rock-salt PbSe in Fm-3m, -2.4% uniaxial strain along [111] by N12 (remark: without LO-TO splitting) → highest zone-center phonon frequency 36 cm⁻¹ [expt.: unstrained PbSe (NaCl type, Fm-3m): zone-centre TO phonon = 44 cm⁻¹ (77 K)]